Simulation summary

Q: What does r2SCAN+rVV10 give for an R-type WS<sub>2</sub> homobilayer with AbA BcB stacking (layers pressed together at 0.5 GPa, registry given from bottom to top, anions as capital letters) (remark: not checked against measurements)?
A: The E<sub>v</sub>(Γ) vs. top-surface vacuum level is -5.518 eV, the VBM weight on layer 1 from the bottom is 46 %, the VBM weight on layer 2 from the bottom is 54 %, the CB edge position (K point) vs. top vacuum level is -4.055 eV, the share of the CBM partial charge density in layer 1 from the bottom is 100 % and the share of the CBM partial charge density in layer 2 from the bottom is 0.00 %.

Q: What does optB86b-vdW give for AbA/BaB/AcA/BaB/AbA-stacked 5-layer WSe<sub>2</sub> (stacking listed bottom to top, anions in uppercase) (remark: not checked against measurements)?
A: The VBM relative to the vacuum level above is -5.030 eV and the E<sub>CBM</sub> w.r.t. the vacuum above the top surface is -3.961 eV.

Q: What does rev-vdW-DF2 give for a 5-layer MoS<sub>2</sub> slab with the stacking sequence AbA-CaC-AcA-CbC-BcB (stacking listed bottom to top, anions in uppercase) (remark: not checked against measurements)?
A: The VBM relative to the vacuum level above is -5.573 eV and the E<sub>CBM</sub> w.r.t. the vacuum above the top surface is -4.636 eV.

Q: What does DFT-LDA give for a 5-layer stack of BN in Ab Bc Ca Bc Ca stacking (stacking listed bottom to top, anions in uppercase) (remark: not checked against measurements)?
A: The VBM relative to the vacuum level above is -5.838 eV and the E<sub>CBM</sub> w.r.t. the vacuum above the top surface is -1.825 eV.

Task: estimate the rev-vdW-DF2 result for 2L H-MoTe<sub>2</sub> (parallel, AbA BcB) (stacking listed bottom to top, anions in uppercase) (remark: not checked against measurements).
Answer: VBM relative to the vacuum level above -5.088 eV and E<sub>CBM</sub> w.r.t. the vacuum above the top surface -4.073 eV

Q: What does HSE06 on r2SCAN+rVV10 geometries give for 2L HfS<sub>2</sub> with antiparallel AbC-AcB stacking order (layers pressed together at 2 GPa, registry given from bottom to top, anions as capital letters) (remark: not checked against measurements)?
A: The E<sub>v</sub>(Γ) vs. top-surface vacuum level is -6.971 eV, the VBM weight on layer 1 from the bottom is 57 %, the VBM weight on layer 2 from the bottom is 42 %, the CBM at M vs. vacuum (top surface) is -4.941 eV, the share of the CBM partial charge density in layer 1 from the bottom is 42 % and the share of the CBM partial charge density in layer 2 from the bottom is 58 %.

Q: What does rev-vdW-DF2 with spin-orbit coupling give for a 5 ML film of MoSe<sub>2</sub> with layer sequence (AbA)(BcB)(CaC)(AbA)(BcB) (stacking listed bottom to top, anions in uppercase) (remark: not checked against measurements)?
A: The E<sub>v</sub>(Γ) vs. top-surface vacuum level is -5.288 eV, the VBM weight on layer 1 from the bottom is 0.00 %, the VBM weight on layer 2 from the bottom is 5 %, the VBM weight on layer 3 from the bottom is 25 %, the VBM weight on layer 4 from the bottom is 50 % and the VBM weight on layer 5 from the bottom is 20 %.

Task: estimate the r2SCAN+rVV10 result for a MoSe<sub>2</sub>/WSe<sub>2</sub>/MoSe<sub>2</sub> trilayer with AbA BcB AbA stacking (bottom to top) (registry given bottom first, anions in caps, strained to a shared lattice constant a) (remark: not checked against measurements).
Answer: E<sub>v</sub>(Γ) vs. top-surface vacuum level -5.163 eV, VBM weight on layer 1 from the bottom 17 %, VBM weight on layer 2 from the bottom 67 %, VBM weight on layer 3 from the bottom 17 %, CB edge position (K point) vs. top vacuum level -4.000 eV and share of the CBM partial charge density in layer 1 from the bottom 50 %

Task: estimate the rev-vdW-DF2 result for the 2D heterojunction of monolayer ZrSe<sub>2</sub> and polar α-In<sub>2</sub>Se<sub>3</sub>-structured monolayer Ga<sub>2</sub>Se<sub>3</sub> (1x1 on 1x1, misfit strain in the polar layer, its P away from ZrSe<sub>2</sub>, 6-coordinate side at the interface) (remark: not checked against measurements).
Answer: VBM relative to the vacuum level above -5.765 eV and E<sub>CBM</sub> w.r.t. the vacuum above the top surface -5.392 eV

Q: What does HSE06 on r2SCAN+rVV10 geometries give for a parallel bilayer of PtS2 on H-MoTe2 in AbA BcA stacking (registry given bottom first, anions in caps, strained to a shared lattice constant a) (remark: not checked against measurements)?
A: The E<sub>v</sub>(K) vs. top-surface vacuum level is -5.509 eV, the VBM weight on layer 1 from the bottom is 100 %, the VBM weight on layer 2 from the bottom is 0.00 %, the energy of the conduction band bottom at 0.50 of the Γ-to-M distance, measured from the vacuum level above is -4.346 eV, the share of the CBM partial charge density in layer 1 from the bottom is 10 % and the share of the CBM partial charge density in layer 2 from the bottom is 90 %.

Task: estimate the DFT-LDA result for a stack of α-In2Se3 (fourfold side down), α-In2Se3 (fourfold side up) and α-In2Se3 (fourfold side down) (bottom to top) in AbBcA BaCcB CaAbC stacking (stacking listed bottom to top, anions in uppercase) (remark: not checked against measurements).
Answer: VBM relative to the vacuum level above -6.394 eV and E<sub>CBM</sub> w.r.t. the vacuum above the top surface -6.054 eV

Q: What does optB86b-vdW give for the 2D heterojunction of monolayer SnSe<sub>2</sub> and polar α-In<sub>2</sub>Se<sub>3</sub>-structured monolayer In<sub>2</sub>S<sub>3</sub> (1x1 on 1x1, misfit strain in the polar layer, its P away from SnSe<sub>2</sub>, 6-coordinate side at the interface) (remark: not checked against measurements)?
A: The VBM relative to the vacuum level above is -6.118 eV and the E<sub>CBM</sub> w.r.t. the vacuum above the top surface is -5.790 eV.

Q: What does HSE06 on r2SCAN+rVV10 geometries give for a bilayer of α-In2Se3-type Ga2S3 (fourfold side down) on α-In2Se3-type Ga2S3 (fourfold side up) in AcBbA CbBaC stacking (stacking listed bottom to top, anions in uppercase) (remark: not checked against measurements)?
A: The VB maximum at 0.31 of the Γ-to-M segment (upper vacuum level set to zero) is -7.505 eV, the VBM weight on layer 1 from the bottom is 50 %, the VBM weight on layer 2 from the bottom is 50 %, the conduction band minimum at Γ relative to the top vacuum level is -4.877 eV, the share of the CBM partial charge density in layer 1 from the bottom is 50 % and the share of the CBM partial charge density in layer 2 from the bottom is 50 %.

Q: What does HSE06 on r2SCAN+rVV10 geometries give for a 3R-like WSi<sub>2</sub>N<sub>4</sub> homobilayer with the stacking sequence AbBcBbA BcCaCcB (stacking listed bottom to top, anions in uppercase) (remark: not checked against measurements)?
A: The E<sub>v</sub>(Γ) vs. top-surface vacuum level is -5.420 eV, the VBM weight on layer 1 from the bottom is 92 %, the VBM weight on layer 2 from the bottom is 8 %, the CB edge position (K point) vs. top vacuum level is -2.824 eV, the share of the CBM partial charge density in layer 1 from the bottom is 0.00 % and the share of the CBM partial charge density in layer 2 from the bottom is 100 %.

Q: What does r2SCAN+rVV10 give for a three-layer WS<sub>2</sub>/MoS<sub>2</sub>/WS<sub>2</sub> vdW heterostack with stacking order AbA-BcB-CaC (lowest layer first) (registry given bottom first, anions in caps, strained to a shared lattice constant a) (remark: not checked against measurements)?
A: The E<sub>v</sub>(Γ) vs. top-surface vacuum level is -5.538 eV, the VBM weight on layer 1 from the bottom is 17 %, the VBM weight on layer 2 from the bottom is 49 %, the VBM weight on layer 3 from the bottom is 34 %, the CB edge position (K point) vs. top vacuum level is -4.420 eV and the share of the CBM partial charge density in layer 1 from the bottom is 0.00 %.